DFT results

Q: What does PBEsol on HSE06 geometries give for a pair made of a missing nitrogen atom and boron-site magnesium in h-boron nitride [P6_3/mmc] (at the measured lattice, charge +1, spin 1/2, about Cs symmetry, nucleus: N with 3 B at 1.44 to 1.45 Å, 2.45 Å from the atom with the most spin, mean of 2 alike)?
A: The isotropic ¹⁴N hyperfine coupling a is 4.36 MHz, the axial ¹⁴N hyperfine coupling b (A∥ = a + 2b) is 1.74 MHz, the quadrupole coupling eQVzz/h of ¹⁴N is 0.18 MHz and the net spin on the atom (in its Voronoi cell) is 0.029 electrons.

Q: What does PBEsol on HSE06 geometries give for a pair made of gallium-site manganese and gallium-site calcium in wurtzite gallium(III) nitride [P6_3mc] (charge 0, spin 3/2, about Cs symmetry, nucleus: N with 1 Mn at 1.77 Å, 2 Ga at 1.97 Å and 1 Ca at 2.29 Å, 1.77 Å from the atom with the most spin)?
A: The isotropic ¹⁴N hyperfine coupling a is -2.55 MHz, the axial ¹⁴N hyperfine coupling b (A∥ = a + 2b) is -1.07 MHz, the quadrupole coupling eQVzz/h of ¹⁴N is 1.17 MHz and the net spin on the atom (in its Voronoi cell) is 0.013 electrons.

Q: What does DD-PBE0 on HSE06 geometries give for aluminum-site silver in wurtzite aluminum nitride [P6_3mc] (charge 0, spin 1, about C1 symmetry, nucleus: N with 3 Al at 1.83 to 1.87 Å and 1 Ag at 2.12 Å, 3.49 Å from the atom with the most spin)?
A: The isotropic ¹⁴N hyperfine coupling a is 5.44 MHz, the axial ¹⁴N hyperfine coupling b (A∥ = a + 2b) is 6.10 MHz, the quadrupole coupling eQVzz/h of ¹⁴N is 2.47 MHz and the net spin on the atom (in its Voronoi cell) is 0.265 electrons.